Compound; System; Functional; Remark; Result
O vacancy with 2 N in place of 2 O beside it near the interface of amorphous SiO2 on β-Ga2O3(-201); β-Ga2O3, d = 1.0 Å from interface 1; DFT-HSE06; "one site in one model; the defect moves or rebonds away from this site"; "net spin moment (charge state +1) 1 μB; largest Hirshfeld spin of one atom, on N (charge state +1) 0.79 μB"
regular arsenic-arsenic bond near the interface of Al2O3 with the arsenic-terminated (001) face of GaAs; 1.0 Å into the GaAs from interface 1, the upper As-terminated (001) face of GaAs against Al2O3, at a site bonded to 1 As + 2 Ga; DFT-HSE06; one site in one model; "net spin moment (charge state 0) 0.00 μB; shortest distance across the site, As-As (charge state 0) 2.53 Å"
oxygen vacancy near the interface between HfO2 and In-terminated InP(001); 1.2 Å into the amorphous HfO2 from interface 1, the upper cation-terminated (001) face of InP against HfO2, at a site bonded to 2 Hf + 1 In; DFT-HSE06; one site in one model; "net spin moment (charge state 0) 0.00 μB; shortest distance across the vacancy, In-Hf (charge state 0) 3.12 Å"
C on N's site with added H near the interface of pseudomorphic Al0.25Ga0.75N on GaN(0001); 3.6 Å into the Al0.25Ga0.75N from interface 1, the Ga face, (0001), of GaN against Al0.25Ga0.75N; DFT-HSE06; one site in one model; net spin moment (charge state 0) 0.00 μB
nitrogen on the oxygen site near the interface of a-Al2O3 on a-In3GaZn2O8; mixed Ga/Zn coordination (2 Ga, 1 Zn), 2.4 Å inside a-In3GaZn2O8 from interface 1; DFT-HSE06; one site in one model; "net spin moment (charge state +1) 0.00 μB; length of the N atom's shortest bond, to O (charge state +1) 1.446 Å; intrinsic atomic orbital (IAO) charge of the N atom (charge state +1) -0.65 e"
a Si vacancy near the interface of SiO2 on Si(111); 4.9 Å into the Si from interface 1, at a site bonded to 4 Si; DFT-HSE06; "one site in one model; the defect moves or rebonds away from this site"; "net spin moment (charge state -2) 0.00 μB; shortest distance across the vacancy, Si-Si (charge state -2) 2.43 Å"
Ni on Si's site near the interface of pseudomorphic Si0.75Ge0.25 on Si(001); 2.1 Å deep in Si0.75Ge0.25, measured from interface 1, 4-fold coordinated by Si; DFT-HSE06; one site in one model; "net spin moment (charge state 0) 0.00 μB; length of the Ni atom's shortest bond, to Si (charge state 0) 2.241 Å; intrinsic atomic orbital (IAO) charge of the Ni atom (charge state 0) 0.37 e"
V_Ga + 2 H near the Al2O3/GaN(0001) interface; in the GaN, 0.8 Å away from interface 1 with Al2O3, gallium face (0001); DFT-HSE06; one site in one model; "net spin moment (charge state +2) 1 μB; largest Hirshfeld spin of one atom, on N (charge state +2) 0.45 μB"